| Compound | Case | Method | Remark | Result |
|---|---|---|---|---|
| Ge(GeH3)(OH)2-GeH3 + Cl2 reaction in water (Ge–Ge bond oxidation, Ge cluster model) | single-step oxidation in 1 M etchant, 3 extra water molecules treated explicitly | ωB97M-V/C-PCM//B3LYP-D4 | this method missed its lab check; the change with temperature is unreliable; ωB97M-V's barriers for Ge and SiGe are far above those from measured etch rates | log10 of the Eyring rate per bond in s⁻¹ (80 °C, 1 mol/L of etchant) -2.8 |
| F/Ir(111) with 1.3 F atoms nm⁻² adsorbed on the originally clean surface | 0.76 nm^2 surface supercell | r2SCAN+rVV10 | from a provisional projection | mean F-Ir ICOHP (added F bonded to 1 Ir) -3.75 eV; mean F-Ir bond order ICOBI (added F bonded to 1 Ir) 0.44 |
| aluminum vacancy at the aluminum/zirconium-terminated (100) face of Zr3Al in the L12 structure | lowest-energy displacement pattern found for the top atoms in the termination's own unit cell | GGA-PBEsol | the same calculation in r2SCAN missed its lab check on pure metals' adatoms | migration barrier 1.64 eV; activation energy of diffusion, formation plus migration (stoichiometric crystal at 300 °C) 2.67 eV |
| isolated neutral Co–La diatomic system | lowest state found, E(AB) − E(A) − E(B) | scalar-relativistic Hartree-Fock | not checked against measurements | interaction energy (0.3 Å apart) 9222.0 eV; interaction energy (0.35 Å apart) 6186.5 eV; interaction energy (0.4 Å apart) 4335.3 eV; interaction energy (0.45 Å apart) 3051.8 eV; interaction energy (0.5 Å apart) 2173.2 eV; interaction energy (0.6 Å apart) 1184.7 eV |
| RhCl(CO)2* → Rh(CO)2* + Cl* on Rh(111) precovered with 4.0 NH/nm² | cell cross-section 1.01 nm^2 | rev-vdW-DF2 | this method missed its lab check on clean surfaces' barriers | activation barrier from the adsorbed reactant 0.57 eV; energy of the transition state relative to the gas-phase reactant -2.88 eV; energy of the transition state less that on the clean surface, both relative to the gas 0.47 eV |
| loss of one H atom from adsorbed NHNH to the N/Ti-terminated TiN(100) surface, leaving NHN* and H* | - | r2SCAN+rVV10//rev-vdW-DF2 | the same calculation in rev-vdW-DF2 missed its lab check | activation barrier from the adsorbed reactant 1.52 eV; energy of the transition state relative to the gas-phase reactant -0.79 eV |
| amorphous multicomponent oxide with In, Ga and Zn cations in a mole ratio of 4:2:3 | In atom (bonded to 6 O; to 5 O without the defect; 3.78 Å from the defect) at an O vacancy (charge +2; the missing O was bonded to 2 In and 1 Zn; nearest metals Zn at 2.0 Å, In at 2.4 Å, In at 2.6 Å, In at 3.1 Å and Zn at 3.1 Å) | r²SCAN | such values missed their lab check, which had only other elements; a learned potential made the glass | quadrupole coupling C_Q of ¹¹⁵In -186 MHz; field-gradient asymmetry η 0.56 |
| an adlayer of MoCp on Si-terminated hexagonal MoSi2(10-11) | 1.07 nm² cell | optB88-vdW//rev-vdW-DF2 | not checked against measurements; the surface itself rearranges; at best metastable in rev-vdW-DF2 | mean formation energy per adsorbate (3.7 per nm², against Mo(s), CH4(g) and H2(g)) 4.60 eV |
| gaseous BCl2(OH2) | name: aquadichloroboron | ωB97M-V//ωB97X-D3(BJ) | - | B 2s share of the extra electron's orbital in the fragmented anion 38 %; B 2p share of the extra electron's orbital in the fragmented anion 25 %; Cl 3p share of the extra electron's orbital in the fragmented anion 20 %; O 2p share of the extra electron's orbital in the fragmented anion 5 %; share of the extra electron's orbital in the fragmented anion that lies outside the free atoms' occupied shells 8 %; root-mean-square radius of the extra electron's orbital in the fragmented anion 1.8 Å |
| SiBrI2(ads) → SiBrI(ads) + I(ads) on Si-terminated Mo3Si(110) | - | r2SCAN+rVV10//rev-vdW-DF2 | the same calculation in rev-vdW-DF2 missed its lab check | activation barrier from the adsorbed reactant 0.19 eV |
| gas-phase dissociative electron attachment e⁻ + IrCp(CO)(PF3) → IrCp(CO)⁻ + PF3 | - | ωB97M-V//ωB97X-D3(BJ) | not checked against measurements | thermochemical threshold energy at 0 K 1.38 eV |
| amorphous Si2N2O with 1.7 NH2, 3.4 OH and 3.4 NH per nm² | reaction O-H* + Si3H8 → O-SiH(SiH3)2* + H2, 1.18 nm² cell | rev-vdW-DF2//r2SCAN+rVV10 | not checked against measurements; its edge-sharing tetrahedra may be unusually reactive; one patch of a glass that a learned potential made; the slab has a lower form | reaction energy (from the separated reactants to the adsorbed products) -0.95 eV; reaction energy (from the separated reactants to the separated products) -0.99 eV |